Simulation summary

According to r2SCAN meta-GGA, Mo2OsB2 in P4/mbm has a formation energy of -0.27 eV per atom. At the r2SCAN+rVV10 level, As<sub>2</sub>Cl<sub>9</sub>Cs<sub>2</sub>Rb in P-3m1, #164 shows a formation energy of -1.59 eV per atom. According to r2SCAN+rVV10, Ga<sub>2</sub>Mg<sub>2</sub>Se<sub>5</sub> in P-3m1, #164 has a formation energy of -1.04 eV per atom. At the r2SCAN+rVV10 level, Mg<sub>3</sub>MnTe<sub>4</sub> in I-42m, #121 shows a formation energy of -0.90 eV per atom. At the r2SCAN meta-GGA level, 10H-zinc sulfide shows a formation energy of -0.98 eV per atom. As measured, ZnS (zincblende, F-43m) has a formation enthalpy of -206 kJ/mol (298.15 K). At the r2SCAN meta-GGA level, Cr3Si-type Mo<sub>3</sub>Pt shows a formation energy of -0.10 eV per atom. At the r2SCAN+rVV10 level, C<sub>6</sub>F<sub>12</sub>Te<sub>2</sub> in P2<sub>1</sub>/c, #14 shows a formation energy of -1.32 eV per atom. At the r2SCAN+rVV10 level, Cu<sub>3</sub>MnTe<sub>4</sub> in P-43m, #215 shows a formation energy of -0.18 eV per atom.